{"compound": "Ti2TaW3", "space_group": "P3m1", "system": "(11-20) surface, 9.0 Å film", "method": "DFT-r2SCAN", "work function [eV]": 4.70}
{"compound": "TiSnSe4", "system": "Bi substituting for Se (next to 1 Sn and 2 Ti) in a sheet, 12.5% Bi", "method": "RPBE+SOC", "remark": "doubtful", "work function [eV]": 5.00}
{"compound": "copper", "system": "thin (0001)-oriented layer, thickness of about 13 Å, with substitution of the outermost Cu by Ir", "method": "DFT-PBE", "work function [eV]": 5.71}
{"compound": "ordered PtGe0.5Si0.5(100) surface", "space_group": "Pmma", "system": "7.4 Å thick film", "method": "DFT-r2SCAN", "work function [eV]": 5.01}
{"compound": "FeNiTe2(11-20) surface", "space_group": "P-3m1", "system": "7.8 Å thick film", "method": "DFT-r2SCAN", "remark": "doubtful", "work function [eV]": 4.40}
{"compound": "ordered Sc0.5In0.5N(11-20) surface", "space_group": "R-3m", "system": "8.2 Å thick film", "method": "DFT-PBE", "work function [eV]": 4.14}
{"compound": "Mo2P2O", "space_group": "R-3m", "system": "(0001) surface, 12.4 Å film", "method": "DFT-r2SCAN", "work function [eV]": 4.84}
{"compound": "TiMoSi2", "system": "thin (100)-oriented layer, approximately 8 Å thick, indexed in the ordered unit cell, with Zr on the outermost Ti sites", "method": "DFT-r2SCAN", "work function [eV]": 3.80}
{"compound": "MgZn2-type YRe2(10-10) surface", "system": "9.4 Å thick film", "method": "DFT-r2SCAN", "work function [eV]": 3.11}
{"compound": "rock-salt hafnium(IV) carbide(001) surface", "space_group": "Fm-3m", "system": "11.6 Å thick film", "experiment": "HfC (Fm-3m): work function 3.47 eV (298 K)", "method": "rVV10", "work function [eV]": 4.38}
{"compound": "TaWN2", "space_group": "P-6m2", "system": "(11-20) surface, 5.8 Å film", "method": "DFT-PBEsol", "work function [eV]": 4.55}
{"compound": "L21 Co2FeSi(110) surface", "system": "5.9 Å thick film", "method": "DFT-r2SCAN", "work function [eV]": 4.81}